Computed values

We ran r²SCAN on HfZrTa2Ge2 in I4mm (+0.5% uniaxial strain along [110]) and found that its volume is 18.5 Å³/atom.